{"formula": "Cu3AlGa2S6", "sg": "C2/m", "xc": "DFT (PBEsol)", "remark": "doubtful", "m_e* [m0]": 0.32}
{"formula": "BaB2GeO6", "sg": "#148", "case": "+1.5% [0001] uniaxial strain", "xc": "DFT (PBEsol)", "low-frequency dielectric constant": 11}
{"formula": "half-Heusler TiIrAs", "xc": "DFT (PBEsol)", "lowest zone-center optical phonon frequency (negative if imaginary) [1/cm]": 204.9, "average κ_L at 300 K [W m-1 K-1]": 26.26, "direction-averaged lattice contribution to the thermal conductivity at 300 K with every element isotopically pure [W m-1 K-1]": 26.67, "extraordinary minus ordinary refractive index": 0.000}
{"formula": "SrAlSiP3", "sg": "#4", "xc": "DFT (PBEsol)", "low-frequency dielectric constant": 14}
{"formula": "CuPSe", "sg": "#62", "xc": "hybrid DFT (HSE06)", "calculated electronic band gap [eV]": 0.0}
{"formula": "LaMnSbO6", "sg": "#149", "case": "-3% (10-10) biaxial strain", "xc": "DFT (PBEsol)", "magnetization M [μB per atom]": 0.3}
{"formula": "Cs4Sn4Br5Cl7", "sg": "#6", "xc": "DFT (r2SCAN)", "highest Γ-point phonon frequency of the simulation cell [1/cm]": 268.8}
{"formula": "CaZrCo2", "sg": "#123", "case": "same cell size and shape as CaZrIr2", "xc": "hybrid DFT (HSE06)", "remark": "doubtful", "lowest zone-center optical phonon frequency (negative if imaginary) [1/cm]": 128.9}
{"formula": "Pd2AuCu3", "sg": "#123", "xc": "r²SCAN+SOC", "formation energy per atom [eV atom⁻¹]": -0.1}
{"formula": "rubidium hexafluoroantimonate", "sg": "#148", "xc": "GW (G0W0 from r²SCAN)", "calculated electronic band gap [eV]": 10.9}
{"formula": "Ag4CuAu3P4", "sg": "#121", "xc": "PBEsol+D3", "calculated electronic band gap [eV]": 0.0}
{"formula": "Ba5In", "sg": "#123", "xc": "DFT (r2SCAN)", "DOS near E_F (about ±0.4 eV) [states/eV per atom]": 1.391, "highest Γ-point phonon frequency of the simulation cell [1/cm]": 95.19}
{"formula": "Zr8CoNi3", "sg": "#89", "xc": "LAK", "remark": "doubtful: it includes the strain energy of another functional's geometry", "formation energy per atom [eV atom⁻¹]": -0.2}
{"formula": "Fe6SbSi", "sg": "P4/mmm", "xc": "DFT (r2SCAN)", "remark": "doubtful: it relaxed to a cell whose proportions differ from the given one's by over 8%", "DOS near E_F (about ±0.2 eV) [states/eV per atom]": 0.590, "spin polarization near the Fermi level [%]": -41.52, "G_VRH [GPa]": 36.01, "Hill-averaged Young's modulus [GPa]": 97.79, "c11 [GPa]": 221.1, "c12 [GPa]": 121.6}
{"formula": "MgAgAs-type ErPdSb", "xc": "LDA+U", "magnetization M [μB per atom]": 1.0}
{"formula": "niobium diphosphide", "sg": "#12", "case": "+1% (001) biaxial strain", "xc": "BLYP", "energy difference ΔE with respect to the unstrained lattice [meV/atom]": 2.659, "half-trace of the in-plane stress tensor (compression negative) [GPa]": 2.474}
{"formula": "BaGaH5", "sg": "#216", "xc": "RPA@r²SCAN", "formation energy per atom [eV atom⁻¹]": -0.3}
{"formula": "CsRbGaInO4", "sg": "#10", "xc": "DD-RSH-CAM", "calculated electronic band gap [eV]": 4.9}
{"formula": "MgSi2", "sg": "#166", "case": "same cell size and shape as MgGe2", "xc": "hybrid DFT (HSE06)", "DOS near E_F (about ±0.2 eV) [states/eV per atom]": 0.244, "average v_F [10⁵ m/s]": 7.684}
{"formula": "Pd3Cu2Ge", "sg": "#65", "case": "-1% [010] uniaxial strain", "xc": "DFT (r2SCAN)", "DOS near E_F (about ±0.2 eV) [states/eV per atom]": 0.252, "energy difference ΔE with respect to the unstrained lattice [meV/atom]": 0.456, "uniaxial stress (+ tensile, − compressive) [GPa]": -1.102}
{"formula": "CaRhF6", "sg": "#148", "xc": "SevenNet-l3i5 (machine-learned potential)", "formation energy per atom [eV atom⁻¹]": -2.5}
{"formula": "PtPd2Al", "sg": "I4/mcm", "xc": "EAM (force field)", "remark": "doubtful", "incompressibility [GPa]": 202}
{"formula": "LiAuGe2", "sg": "P-6m2", "xc": "DFT (PBEsol)", "calculated electronic band gap [eV]": 0.0}
{"formula": "NiWB2", "sg": "Pm", "xc": "RPA@r²SCAN", "ΔE_mix vs. Cmcm WB and Cmcm NiB [meV/atom]": 44.83}